Mg2CdHgTe4 (Cm, #8); DFT-PBE; shortest interatomic distance 2.812 Å